DFT results

Crystal; Symmetry; System; Functional; Remark; Result
gas-phase protolysis CuCl + HN(CH3)2 → Cu(N(CH3)2) + HCl; -; -; collision-limit rate theory on r²SCAN-D4//ωB97X-D3(BJ); "the same calculation in ωB97M-V missed its lab check on rates; no saddle was found, and the real rate may be far lower; the pair may be trapped as a complex"; "log10 of an upper limit on the rate constant (cm³ molecule⁻¹ s⁻¹) at 100 °C in the high-pressure limit -27.6; log10 of an upper limit on the rate constant (cm³ molecule⁻¹ s⁻¹) at 200 °C in the high-pressure limit -23.8; log10 of an upper limit on the rate constant (cm³ molecule⁻¹ s⁻¹) at 300 °C in the high-pressure limit -21.2; log10 of an upper limit on the rate constant (cm³ molecule⁻¹ s⁻¹) at 400 °C in the high-pressure limit -19.4"
Hf(NMe2)4 adsorbed on 4H-SiC(0001), with one OH on each top Si atom; -; coverage 1.02 per nm², reacted: HfC8H25N4 (with H from the surface, on O); HSE06-D3//r²SCAN+rVV10; "not checked against measurements; an idealized termination; other products may be lower"; reactive adsorption energy relative to the gas-phase molecule (negative = exothermic) -1.60 eV
a-SiO2 with a surface OH coverage of 4.1 per nm²; -; "reaction [C5H13O2Si]* + Ru(PhEt)(Et-chd) → [C5H13O2Si]Ru(PhEt)* + Et-chd (Ru(PhEt)(Et-chd) = (1-ethyl-1,4-cyclohexadiene)(ethylbenzene)ruthenium) at a full inhibitor layer of trimethoxy(propyl)silane (bound by Si(nPr)(OMe)3 + H* → SiC5H13O2* + CH4O; 2.8 per nm²), less one molecule per cell,, supercell area 1.45 nm², p_gas = 10 Pa"; transition-state theory on r²SCAN+rVV10; "not checked against measurements; from a constrained structure, not a true saddle; one patch of a glass that a learned potential made; the constraint may raise the top; the products lie above the transition state; the separated products may be too high; the slab has a lower form; with estimated vibrations"; "log10 of the site-normalized net reaction rate in s⁻¹ at 150 °C, with competing channels neglected -28.4; log10 of the site-normalized net reaction rate in s⁻¹ at 250 °C, with competing channels neglected -23.4; log10 of the site-normalized net reaction rate in s⁻¹ at 350 °C, with competing channels neglected -20.0"
a-TiO2 with a surface OH coverage of 4.1 per nm²; -; "reaction [C4H9S]* + Ru(EtCp)2 → EtCp* + [C4H9S]Ru(EtCp) (Ru(EtCp)2 = bis(ethylcyclopentadienyl)ruthenium) at a full inhibitor layer of butanethiol (bound by BuSH + OH* → C4H9S* + H2O; 2.7 per nm²), supercell area 1.46 nm², p_gas = 10 Pa"; transition-state theory on rev-vdW-DF2//r²SCAN+rVV10; "not checked against measurements; from a constrained structure, not a true saddle; one patch of a glass that a learned potential made; the constraint may raise the top; the products lie above the transition state; the separated products may be too high; with estimated vibrations"; "log10 of the site-normalized net reaction rate in s⁻¹ at 150 °C, with competing channels neglected -17.6; log10 of the site-normalized net reaction rate in s⁻¹ at 250 °C, with competing channels neglected -14.5; log10 of the site-normalized net reaction rate in s⁻¹ at 350 °C, with competing channels neglected -12.5"
hydroxylated wurtzite ZnO(0001) (5.6 bridging OH/nm²); -; MoO2Cl2 adsorbed, slab cell with a surface area of 1.08 nm²; rev-vdW-DF2//r²SCAN+rVV10; "not checked against measurements; includes a rearrangement of the surface; the polar slab has an unscreened field"; non-dissociative adsorption energy (negative if bound) -3.16 eV
the gas-phase silylation Zn(C2H5)2 + SiH4 → Zn(C2H5)(SiH3) + C2H6; -; -; CCSD(T)//ωB97X-D3(BJ); not checked against measurements; enthalpy change of the reaction at 298 K -39.6 kJ/mol
reduced-density amorphous InGaZnO4 (ρ = 4.75 g cm⁻³); -; "O atom (bonded to 1 In and 2 Ga; 3.86 Å from the defect) at interstitial H (charge -1; as a hydroxyl; nearest metals Ga at 2.4 Å, In at 2.5 Å, Zn at 2.7 Å, In at 2.9 Å and In at 3.0 Å)"; HSE06 on r²SCAN geometries; "such values missed their lab check; a learned potential made the glass; metals trap two of the electrons, and in HSE06 such forms are almost never as stable as charge +1; the sign means little, as η is near 1"; C_Q(¹⁷O) 5.46 MHz
aqueous cleavage of the Si-Si bond of Si(OSiH3)(SiH3)2-SiH3 (a cluster model of silicon under its native oxide) by F⁻; -; 3 extra explicit H2O, [etchant] = 1 M, associative pathway; ωB97M-V/C-PCM//B3LYP-D4; this method missed its lab check; "Gibbs free energy of association of the separated reactants into the reactant complex at 25 °C 23.0 kJ/mol; Gibbs free energy change at 25 °C from the separated reactants to transition state 1 (Si-F bond-forming step) 47.2 kJ/mol; Gibbs free energy of the first intermediate (adduct) relative to the separated reactants at 25 °C 30.8 kJ/mol; Gibbs energy of the 2nd intermediate with respect to the infinitely separated reactants at 25 °C (bond ruptured, new group attached to the centre) 56.8 kJ/mol; ΔG‡ of TS3 (step with 2 H transfers) with respect to the separated reactants at 25 °C 83.5 kJ/mol; product-complex free energy at 25 °C, referenced to the free reactants -64.7 kJ/mol"
nickel monoaluminide (NiAl); #221; Si_Ni center; PBEsol + defect scattering theory; not checked against measurements; dilute-limit defect resistivity per at.% 4.39 μΩ cm per at.%
gas-phase reaction Mg(OMe)2 + NH3 → Mg(NH2)(OMe) + MeOH; -; -; transition-state theory on r²SCAN-D4//PBE0-D3(BJ); "not checked against measurements; the saddle lies below the separated products; the reactants first form a complex; the barrier from the reactants' complex may be much higher"; "log10 of the effective first-order rate constant in s⁻¹ for 100 Pa of coreactant at 200 °C 1.2; log10 of the effective first-order rate constant in s⁻¹ for 100 Pa of coreactant at 300 °C 2.4; log10 of the effective first-order rate constant in s⁻¹ for 100 Pa of coreactant at 400 °C 3.2"
N_O defect in a-In-Ga-O (In/Ga = 1/1); -; -; r2SCAN meta-GGA; "a learned potential made the glass; not checked against measurements, and a related check on crystals missed"; "RMS deviation of the O vacancy filling reaction energy from its site average (source ½N2, q = 0 unfilled and -1 filled, electron chemical potential at the CBM) 0.53 eV; RMS deviation of the O vacancy filling reaction energy from its site average (source ½N2, q = +2 unfilled and -1 filled, electron chemical potential at the CBM) 0.95 eV"
the reaction 2 MoOF4(g) + 3 H2(g) → Mo(s) + MoO2F2(g) + 6 HF(g); -; -; CCSD(T) with measured sublimation enthalpies; -; change in enthalpy on reaction, ΔH, at 298 K -0.16 eV
gaseous PH2(OSiMe3); -; name: (trimethylsiloxy)phosphine; ωB97M-V//ωB97X-D3(BJ); "not checked against measurements; the ion is at best metastable"; "adiabatic electron affinity (AEA) -0.58 eV; E(neutral) − E(anion) at the anion's equilibrium geometry 2.01 eV"
monoclinic zirconium dioxide; -; O_i center, charge state +2; r2SCAN meta-GGA; -; "Bader partial charge q on one oxygen atom lying 4.0 Å from the defect center -1.34 e; Bader partial charge q on one oxygen atom lying 4.1 Å from the defect center -1.34 e"
monoclinic arsenic selenide; -; Si_i center; HSE06 hybrid DFT; "a lower state may be missing; this method missed its lab check"; "E(2+/0) - E_VBM 0.84 eV; E_CBM - E(2+/0) 1.22 eV"
N_O-H complex near the a-HfO2/a-InGa3Zn2O8 interface; -; 6.4 Å into the a-InGa3Zn2O8 from interface 1; HISS; "one site in one model; the passivant doesn't stay bonded at the defect; not checked against measurements"; reaction energy of passivation with H2 as the atomic reservoir, EF at midgap of amorphous InGa3Zn2O8 (negative if exothermic) -2.59 eV
PtBr2 + Br⁺ + 2e⁻ channel in the electron ionization of gas-phase PtBr3; -; -; CCSD(T)//ωB97X-D3(BJ); not checked against measurements; reaction threshold energy from thermochemistry at 0 K 13.19 eV
net reaction RhF6(gas) + 3 HCOOH(gas) → Rh(solid) + 3 CO2(gas) + 6 HF(gas); -; -; optB88-vdW//rev-vdW-DF2; this method missed its lab check, putting depositions too far uphill; "electronic contribution to the reaction energy -7.04 eV; free energy change of the reaction at 200 °C, 1 bar of each gas -10.38 eV; free energy change of the reaction at 300 °C, 1 bar of each gas -11.04 eV; free energy change of the reaction at 400 °C, 1 bar of each gas -11.69 eV"
a-HfO2 with a surface OH coverage of 6.7 per nm²; -; "(cyclopentadienyl)tris(dimethylamido)hafnium adsorbed on a full inhibitor layer of benzenethiol (bound by PhSH + OH* → C6H5S* + H2O; 4.2 per nm²), slab cell with a surface area of 1.19 nm²"; r²SCAN+rVV10; one patch of a glass that a learned potential made; "nearest-neighbor distance from the molecule's N to inhibitor H 2.51 Å; height of the precursor Hf atom above the topmost heavy atom of the undisturbed layer 2.6 Å; Bader charge of the adsorbate 0.01 e"
amorphous Si3N4 with 4.3 NH2 and 4.3 NH per nm², carrying the product of Ru(dmbd)(CO)3 → Ru(dmbd)(CO)2* + CO; -; reaction Ru(dmbd)(CO)2* + H2 → RuH(CO)2(dmbd·H)*, supercell area 1.16 nm², p_gas = 10 Pa; transition-state theory on ωB97M-V//r²SCAN+rVV10; "not checked against measurements; a higher saddle may lie on the way; its edge-sharing tetrahedra may be unusually reactive; one patch of a glass that a learned potential made; the slab has a lower form"; log10 of the surface reaction rate constant relative to the adsorbed state, k in s⁻¹, T = 250 °C 1.7
the gas-phase dissociative ionization e⁻ + GaMe2(NH2) → GaMe2⁺ + NH2 + 2 e⁻; -; -; ωB97M-V//ωB97X-D3(BJ); not checked against measurements; reaction threshold energy from thermochemistry at 0 K 9.86 eV
a-In–Ga–Zn–O with cation ratio In:Ga:Zn = 3:1:2; -; "O atom (bonded to 2 In, 1 Ga and 1 Zn; 2.98 Å from the defect) at interstitial H (charge +1; as a hydroxyl; nearest metals In at 2.6 Å, In at 2.7 Å, Ga at 2.9 Å, In at 3.0 Å and Ga at 3.1 Å)"; LAK on r²SCAN geometries; "such values missed their lab check; a learned potential made the glass"; C_Q(¹⁷O) -2.53 MHz
a-In–Ga–Zn–O with cation ratio In:Ga:Zn = 4:2:3; -; "O atom (bonded to 2 In and 1 Zn; 3.25 Å from the defect) at interstitial H (charge -1; as a hydroxyl; nearest metals Zn at 2.4 Å, Zn at 2.4 Å, Ga at 2.5 Å, Zn at 2.6 Å and Ga at 2.8 Å)"; r2SCAN meta-GGA; "not checked against measurements; a learned potential made the glass; it may ionize in a larger cell; metals trap two of the electrons, and in HSE06 such forms are almost never as stable as charge +1; without the cell's charged background, about 0.2 eV higher per unit of positive charge; with the core hole its sign may differ"; "initial-state contribution to the O 1s binding energy shift from the average over O atoms in the defect-free film -0.42 eV; O 1s binding energy shift without final-state effects, relative to the same atom in the absence of the defect 0.24 eV"
thin melt-quenched RuO2 film on hcp Ru(0001); -; 41 atoms/nm² layer, averaged over 2 samples, 101 Å² surface cell; PBEsol + Boltzmann transport; "the same calculation in r2SCAN missed its lab check; a learned potential made the layer"; "1 - p (0 for a specular surface) 0.711; thickness-normalized surface resistivity contribution, Δρ·t per surface, thick film 5.11 μΩ cm nm"
gas-phase dissociative ionization e⁻ + AlH3(py) → AlH2(py) + H⁺ + 2 e⁻; -; py: pyridine; PBE0-D3(BJ)//ωB97X-D3(BJ); not checked against measurements; reaction threshold energy from thermochemistry at 0 K 16.82 eV
TiN; Fm-3m; under a constant hydrostatic pressure of 8 GPa, in tension along [111], other stresses relaxed, stress and strain counted from the hydrostatic state; r2SCAN meta-GGA; -; "relative change in volume ΔV/V0 under 15% tensile strain 8.3 %; relative change in volume ΔV/V0 under 17.5% tensile strain 9.9 %"
gas-phase reaction WOCl4 → WCl4 + O; -; -; rev-vdW-DF2//PBE0-D3(BJ); not checked against measurements; reaction enthalpy ΔrH at T = 298 K 663.6 kJ/mol
the gas-phase dissociation PtBr2(CO) → PtBr2 + CO; -; -; ωB97M-V//ωB97X-D3(BJ); not checked against measurements; BDE at 0 K 1.54 eV
amorphous Ga-Zn-O with Ga:Zn = 1:5; -; "H atom (of a hydroxyl; nearest O at 0.968 and 2.31 Å; its O has Zn at 2.02 Å (which has 4 O), Zn at 2.11 Å (5 O), Zn at 2.12 Å (4 O)) at interstitial H (charge +1; as a hydroxyl; nearest metals Zn at 2.3 Å, Zn at 2.4 Å, Zn at 2.5 Å, Zn at 2.7 Å and Zn at 2.7 Å)"; r2SCAN meta-GGA; "such values missed their lab check, which had only other elements; a learned potential made the glass; includes a lasting rearrangement of the glass"; "electric quadrupole coupling constant C_Q of the ²H nucleus 0.294 MHz; quadrupolar asymmetry 0.02"
Rh2As; #225; monocrystalline with (111) top facet, current flow in the plane of that facet and normal to [10-1], zero surface specularity; r²SCAN + a Boltzmann size-effect model; "not checked against measurements; its bulk resistivity comes from a calculation that missed its lab check"; "ρ_film (5 nm, 295 K) 13.2 μΩ cm; ρ_film (10 nm, 295 K) 9.16 μΩ cm; ρ_film (20 nm, 295 K) 6.85 μΩ cm"
isolated neutral Na–Mn atom pair; -; lowest state found, E(AB) − E(A) − E(B); scalar-relativistic ωB97M-V; not checked against measurements; energy relative to the separated atoms at R = 2.8 Å 0.016 eV
gas-phase reaction TaBr5 + CH3OH → Ta(CH3O)Br4 + HBr; -; -; ωB97X-D3(BJ); -; "Ta-O distance (new bond, first product) 1.84 Å; Mayer bond order between the newly bonded Ta and O atoms in the first product 1.27; Hirshfeld stockholder charge on the first product's tantalum atom 0.56 e; new H–Br bond length in the second product 1.42 Å; MBO of the newly formed H–Br bond in product 2 0.99"